Relaxed structures from a DFT study of the reaction Si3H8* → SiH3SiH2SiH2* + H* on Ru/Si-terminated CsCl-type RuSi(110) precovered with 3.1 PF3 per nm²

They can include metastable forms and reference structures, such as a clean host or a free molecule. Learned potentials proposed many of the starting structures, and made any amorphous part.

A slab (F9P3Ru32Si32), relaxed in rev-vdW-DF2 with the first 32 atoms held:
76
Lattice="10.1525 0 0 -3.3842 9.5719 0 0 0 25" pbc="T T F"
Ru 0.846 1.196 6
Si 3.384 1.196 6
Ru 5.922 1.196 6
Si 8.46 1.196 6
Si 0 3.59 6
Ru 2.538 3.59 6
Si 5.076 3.59 6
Ru 7.614 3.59 6
Ru -0.846 5.982 6
Si 1.692 5.982 6
Ru 4.23 5.982 6
Si 6.768 5.982 6
Si -1.692 8.375 6
Ru 0.846 8.375 6
Si 3.384 8.375 6
Ru 5.922 8.375 6
Si 0 0 8.072
Ru 2.538 0 8.072
Si 5.076 0 8.072
Ru 7.614 0 8.072
Ru -0.846 2.393 8.072
Si 1.692 2.393 8.072
Ru 4.23 2.393 8.072
Si 6.768 2.393 8.072
Si -1.692 4.786 8.072
Ru 0.846 4.786 8.072
Si 3.384 4.786 8.072
Ru 5.922 4.786 8.072
Ru -2.538 7.179 8.072
Si 0 7.179 8.072
Ru 2.538 7.179 8.072
Si 5.076 7.179 8.072
Ru 0.91 1.157 10.143
Ru 5.867 1.231 10.15
Ru 2.589 3.553 10.148
Ru 7.617 3.582 10.068
Ru -0.838 5.989 10.075
Ru 4.16 6.026 10.133
Si 6.775 5.98 10.147
Ru 5.917 8.375 10.083
Si 3.387 1.197 10.201
Si 8.464 1.2 10.163
Si -0.006 3.588 10.168
Si 5.095 3.615 10.166
Si 1.669 5.957 10.179
Si -1.708 8.35 10.171
Ru 0.854 8.378 10.183
Si 3.397 8.402 10.178
Ru 7.622 0.017 12.109
Ru -0.842 2.39 12.103
Ru 0.81 4.767 12.115
Ru 5.948 4.819 12.076
Ru 7.597 7.152 12.097
Si 5.083 0.004 12.232
Si 6.826 2.422 12.232
Si 3.372 4.788 12.189
Si -0.017 7.133 12.193
Si 6.733 9.57 12.226
Si 1.673 2.393 12.28
Ru 2.542 7.171 12.349
Si 5.094 7.198 12.263
Ru -0.861 9.527 12.347
Ru 4.262 2.441 12.36
Si 8.447 4.753 12.358
P -1.188 9.304 14.533
P 4.588 2.691 14.55
P 2.566 7.12 14.559
F 5.342 3.982 15.061
F -1.813 7.958 15.081
F 1.233 0.72 15.299
F 3.514 6.104 15.309
F 1.244 6.765 15.346
F 5.448 1.646 15.359
F 2.974 8.408 15.368
F 3.354 2.771 15.531
F 0.026 9.385 15.539
